Simulation summary

Within LAK on r2SCAN geometries, an O atom (bonded to 3 In and 1 Zn at 2.02 to 2.23 Å) in amorphous In-Ga-Zn oxide (In:Ga:Zn = 2:1:3) (defect-free, quenched sample 7) (remark: such values missed their lab check; a learned potential made the glass) is found to have a ¹⁷O QCC (C_Q) of 2.00 MHz. The band of the antisymmetric Si-N stretch of N bonded to Hf and two Si (one mode per cell) at the reacting site before the step N-HfCl3* + N2H4 → N-HfCl2(NHNH2)* + HCl (earlier: HfCl4 binds at N-H and loses Cl as HCl) on (0001) face of beta-Si3N4 carrying 6.0 NH2 sites and 6.0 NH sites per nm² (in-plane cell area of 1.5 nm²) was studied in r2SCAN+rVV10 (remark: not checked against measurements), where its IR band intensity per simulation cell (electric field along the surface normal) equals 61 km/mol. Within DD-r2SCAN, the N(O)-N(O) complex in ferroelectric orthorhombic HfO2 (lowest-energy configuration for each charge state) (remark: not checked against measurements) is found to have a relaxation volume in charge state +1 with the Fermi level at the valence band maximum of 5.5 Å³ and a relaxation volume ΔV_rel of the +1 charge state, Fermi energy at the conduction band edge of 7.3 Å³. a shorted capacitor of polar (Pca21) HfO2 (111) between Ru(0001) electrodes (6 cation planes thick, hcp Ru strained to fit the film, abrupt single-domain model, polarization counted from cubic fluorite, with 1/2 O removed and 1/2 N added for each outermost cation at its top interface, at the bottom electrode) was studied in PBEsol on r2SCAN+rVV10 geometries (remark: the same calculation in r2SCAN+rVV10 missed its lab check; includes any change in the interface's bonding), where its change in the interfacial barrier EC − EF on ferroelectric switching (P away from minus toward the electrode) equals -0.27 eV. Vanadium (V, which isn't a vacancy) on Ga's site in α-Ga2O3 (space group R-3c) was studied in DFT-HSE06 (remark: less sure for a partly filled d or f shell; the host's gap may be too narrow; this method missed its lab check), where its charge-state transition level (2+/1+) referenced to the VBM equals 1.81 eV, its charge-state transition level (2+/1+) under the CBM equals 2.83 eV, its charge-state transition level (1+/0) referenced to the VBM equals 2.64 eV and its charge-state transition level (1+/0) under the CBM equals 2.00 eV. the reaction Rh(MeCp)(chd)* + O* → Rh(cyclo[CH2CHCHCHCHCH])(MeCp)* + OH* on Rh(211) precovered with 7.9 O per nm² (1.78 nm² cell, chd: 1,3-cyclohexadiene) was studied in harmonic transition-state theory on RPBE//rev-vdW-DF2 (remark: the layer rearranges into a higher form than its reference, and a lower one may exist; an adsorbate's ring lies on the surface, and has nearly left its metal; may be too fast, as any rise to the separated fragments isn't counted), where its log10 of the forward rate constant in s⁻¹ at 200 °C, per site at unit coverages equals 0.7, its log10 of the forward rate constant in s⁻¹ at 300 °C, per site at unit coverages equals 2.7 and its log10 of the forward rate constant in s⁻¹ at 400 °C, per site at unit coverages equals 4.1. Within DFT-r2SCAN, osmium diffusing by the vacancy mechanism in Ni3 Si1 (space group #221) (replacing nickel, with a nickel-site vacancy as its partner) is found to have a Bader charge of Os in the lowest-energy configuration of -0.91 e, a m_Os, lowest-energy state of 0.07 Bohr magnetons, a ground-state relaxation volume of 2.4 Å³, a nearest osmium-silicon separation in the lowest-energy state of 2.47 Å and a nearest osmium-nickel separation in the lowest-energy state of 2.51 Å. Within PBEsol ΔSCF on r2SCAN+rVV10 geometries, a surface N atom (bonded to 3 Al, and to Al of the adsorbate; level with the adsorbate-free surface's top heavy atom) beside reacted AlMe2(OiPr) (split into C4H10AlO (on Al and N) and CH3 (on Al)) on bare AlN (10-10) substrate (adsorbate coverage of 0.59 per nm²) (remark: its lab check passed, but had no case like this; other products may be lower) is found to have a N 1s binding energy (referenced to the vacuum level of the adsorbate-free surface, calibrated to one measured line) of 401.32 eV and an EB(N 1s) − EB(substrate N 1s) of -0.04 eV. Within ωB97M-V//ωB97X-D3(BJ), gaseous LaH(OiPr) (name: hydrido(isopropoxo)lanthanum) (remark: not checked against measurements) is found to have an adiabatic electron affinity (AEA) of 0.66 eV. Ge(Mg) in B1 MgO (total spin moment of 1 μB in the +1 charge state and 0 μB in the 0 charge state) was studied in DFT-HSE06 (remark: one charge is never the lowest (negative U); such values missed their lab check), where its full width at half maximum of the emission band at 0 K for electron capture at charge +1 equals 0.82 eV and its full width at half maximum of the emission band at 0 K for hole capture at charge 0 equals 0.76 eV. The reaction (O)2AlEt* + H2O → (O)2Al(OH)* + C2H6 (co-reactant's ligand exchange; following O-H* + AlEt3 → O-AlEt2* + C2H6 and then O-H* + O-AlEt2* → (O)2AlEt* + C2H6; the grafted Al is bonded to two O and one OH of the surface) on OH-terminated α-Al2O3(0001) with a bridging-OH coverage of 15.3 per nm² (A = 1.37 nm² per surface cell) was studied in r2SCAN+rVV10, where its ΔZPE‡ (transition state minus adsorbed state) equals -0.12 eV, its zero-point correction to ETS, with the separated reactants as the zero of energy equals -0.02 eV, its ZPE contribution to the adsorption energy of the precursor state before reaction equals 0.10 eV and its zero-point vibrational energy (ZPVE) correction to the reaction energy between separated reactants and separated products equals 0.06 eV. Within r2SCAN+rVV10//rev-vdW-DF2, N2H4* → NH2NH* + H* on EtCp-precovered Mo(110) (2.3 EtCp/nm²) (in-plane cell area 1.75 nm²) (remark: the same calculation in rev-vdW-DF2 missed its lab check on clean surfaces' barriers) is found to have an energy barrier for the surface reaction from the adsorbed initial state of 0.47 eV and an activation energy of the reverse reaction from the separately adsorbed products of 1.91 eV. Ti(i) in Ir1 O2 (space group #136) was studied in optB86b-vdW on r2SCAN geometries (remark: not checked against measurements), where its solution energy of Ti relative to bulk Ti equals -1.72 eV. Within r2SCAN+rVV10, non-polar orthorhombic HfO2 (space group Pbcn) doped with 12.5 cat.% Al and charge-balanced by oxygen vacancies on 3.12% of oxygen sites (in-plane cell vectors of the polar phase's (001) plane scaled by 0% biaxial strain, own orientation of lowest energy, one special quasi-random Hf28Al4O62 cell) is found to have a CN_eff(Al) of 4.8, an average bond length lav of Al of 1.876 Å, a CN_eff(Hf) of 5.7, an average bond length lav of Hf of 2.088 Å, a CN_eff(O) of 2.8 and an average bond length lav of O of 2.056 Å. Within B3LYP-D4/C-PCM, the aqueous cleavage of the Zn-O bond of Zn(OH)(H2O)2-OZn(OH)(H2O)2 (a cluster model of an oxide of In, Ga, Zn or Sn, such as IGZO or ITO) by Cl⁻ (pathway with the entering group first bound to the metal, at 1 M etchant with 3 more explicit waters) (remark: this method missed its lab check; the metal has fewer neighbors than in many solids, so may react far more easily than its film; the metal may hold too few waters; ωB97M-V's barriers on metals are below measured ones; forms with a further bridge, which can be much lower, were left out) is found to have a Gibbs free energy increase at 25 °C between the two points that define the ωB97M-V barrier of 50.9 kJ mol⁻¹. An H atom (neighbours Zn at 1.75 Å (which has 3 O), Zn at 1.76 Å (3 O), In at 2.33 Å (6 O); nearest O at 2.69 and 2.70 Å) at an O vacancy holding one H (charge 0; as H on metal; the missing O was bonded to 1 In and 3 Zn; nearest metals Zn at 1.8 Å, Zn at 1.9 Å, In at 2.1 Å, Zn at 2.3 Å and Zn at 3.4 Å) in underdense amorphous InGaZnO4 of density 4.75 g/cm³ was studied in DFT-r2SCAN (remark: not checked against measurements; a learned potential made the glass; this form is never the stable one in HSE06), where its isotropic hyperfine coupling a_iso(¹H) equals 11.9 MHz, its ¹H HFCC (smallest-magnitude principal component) equals 10.9 MHz, its ¹H HFCC (intermediate-magnitude principal component) equals 11.3 MHz and its principal hyperfine parameter Aii of ¹H (largest in magnitude) equals 13.4 MHz.